B2 IrAl (space group Pm3̄m) / optB86b-vdW (remark: doubtful) / density of electronic states g(E) within roughly 0.2 eV on either side of the Fermi level: 0.283 states/eV per atom
Ca₂N (space group R3̄m), biaxially strained by -1.5% in the (0001) plane / PBE+D3(BJ) / density of electronic states g(E) within roughly 0.2 eV on either side of the Fermi level: 0.286 states/eV per atom / average v_F: 4.744 10⁵ m/s
AuAg2In (space group P-3m1) / DFT-PBE / density of electronic states g(E) within roughly 0.2 eV on either side of the Fermi level: 0.306 states/eV per atom / average v_F: 10.51 10⁵ m/s
diamond-cubic Ge, biaxially strained by +0.75% in the (001) plane / LAK (remark: doubtful) / density of electronic states g(E) within roughly 0.2 eV on either side of the Fermi level: 0.003 states/eV per atom
rutile OsO₂, pressurized to 15 GPa / DFT-PBE / density of electronic states g(E) within roughly 0.2 eV on either side of the Fermi level: 0.431 states/eV per atom
TiP-type ZrAs / r2SCAN+SOC / density of electronic states g(E) within roughly 0.2 eV on either side of the Fermi level: 0.320 states/eV per atom
KTaSe₃ (space group Pm3̄m) / DFT-PBEsol / density of electronic states g(E) within roughly 0.2 eV on either side of the Fermi level: 0.419 states/eV per atom / G_VRH: 34.58 GPa / polycrystalline Young's modulus (Hill): 89.59 GPa / elastic stiffness coefficient c11: 151.3 GPa / elastic stiffness coefficient c12: 33.82 GPa / elastic stiffness coefficient c44: 23.90 GPa
AgAl₆ (space group R3̄) / LDA+SOC / density of electronic states g(E) within roughly 0.2 eV on either side of the Fermi level: 0.359 states/eV per atom
CaZn₅ (space group P6/mmm) / DFT-r2SCAN / density of electronic states g(E) within roughly 0.2 eV on either side of the Fermi level: 0.319 states/eV per atom
B2 TiAl (space group Pm-3m), on the lattice of TiMo / DFT-PBE / density of electronic states g(E) within roughly 0.2 eV on either side of the Fermi level: 1.096 states/eV per atom / average v_F: 2.803 10⁵ m/s
B2 LaMg (space group Pm3̄m) / DFT-r2SCAN / density of electronic states g(E) within roughly 0.2 eV on either side of the Fermi level: 1.022 states/eV per atom / average v_F: 3.462 10⁵ m/s / Drude plasma energy ħω_p averaged over directions: 3.587 eV / ρ_0λ averaged over transport directions: 15.94 10⁻¹⁶ Ω m²
InAuPtSn (space group P3m1) / DFT-r2SCAN / density of electronic states g(E) within roughly 0.2 eV on either side of the Fermi level: 0.416 states/eV per atom / average v_F: 9.033 10⁵ m/s
Ge2SiC (space group P-4m2), -3% biaxial strain in the (001) plane / GFN1-xTB (tight binding) / density of electronic states g(E) within roughly 0.2 eV on either side of the Fermi level: 0.133 states/eV per atom / strain energy E_s: 17.32 meV per atom / average of the two in-plane principal stresses (tension taken as positive): -5.239 GPa
ScZn (space group Fd3̄m), keeping the LiZn lattice / WC / density of electronic states g(E) within roughly 0.2 eV on either side of the Fermi level: 1.767 states/eV per atom / average v_F: 1.973 10⁵ m/s
α-ThSi2-type LaSi2 (space group I41/amd) / PW91 / density of electronic states g(E) within roughly 0.2 eV on either side of the Fermi level: 0.514 states/eV per atom
TiWC (space group P3m1) / DFT-PBEsol / density of electronic states g(E) within roughly 0.2 eV on either side of the Fermi level: 0.344 states/eV per atom / average v_F: 2.223 10⁵ m/s / G_VRH: 125.1 GPa / polycrystalline Young's modulus (Hill): 322.9 GPa / elastic stiffness coefficient c11: 475.1 GPa / elastic stiffness coefficient c12: 171.3 GPa
TaWTiRu (space group F-43m) / DFT-PBE / density of electronic states g(E) within roughly 0.2 eV on either side of the Fermi level: 0.546 states/eV per atom / average v_F: 4.694 10⁵ m/s
ZrWTi₂Si₄ (space group I4̄m2) / DFT-PBEsol / density of electronic states g(E) within roughly 0.2 eV on either side of the Fermi level: 0.548 states/eV per atom / G_VRH: 35.80 GPa / polycrystalline Young's modulus (Hill): 98.92 GPa / elastic stiffness coefficient c11: 328.3 GPa / elastic stiffness coefficient c12: 46.92 GPa / elastic stiffness coefficient c13: 40.82 GPa
fcc Pt / AM05+SOC / density of electronic states g(E) within roughly 0.2 eV on either side of the Fermi level: 1.576 states/eV per atom / average v_F: 4.101 10⁵ m/s
B2 RuTi (space group Pm3̄m) / optB88-vdW / density of electronic states g(E) within roughly 0.2 eV on either side of the Fermi level: 0.266 states/eV per atom / average v_F: 7.232 10⁵ m/s
GaAl₂N₂As (space group I4̄m2) / DFT-PBEsol / density of electronic states g(E) within roughly 0.2 eV on either side of the Fermi level: 0.153 states/eV per atom / G_VRH: 56.06 GPa / polycrystalline Young's modulus (Hill): 147.3 GPa / elastic stiffness coefficient c11: 194.7 GPa / elastic stiffness coefficient c12: 90.29 GPa / elastic stiffness coefficient c13: 110.9 GPa
D022-TiGa₃ / DFT-PBEsol / density of electronic states g(E) within roughly 0.2 eV on either side of the Fermi level: 0.356 states/eV per atom / average v_F: 5.557 10⁵ m/s / Drude plasma energy ħω_p averaged over directions: 4.635 eV / ω_p (basal plane): 4.814 eV / Drude plasma energy ħω_p along the c axis: 4.255 eV / ρ_0λ averaged over transport directions: 14.38 10⁻¹⁶ Ω m²
Pb₂Si (space group Fm3̄m) / WC / density of electronic states g(E) within roughly 0.2 eV on either side of the Fermi level: 0.413 states/eV per atom / average v_F: 7.945 10⁵ m/s
Pt2Al3 (space group P-3m1), +0.5% uniaxial strain along [0001] / DFT (LDA) / density of electronic states g(E) within roughly 0.2 eV on either side of the Fermi level: 0.172 states/eV per atom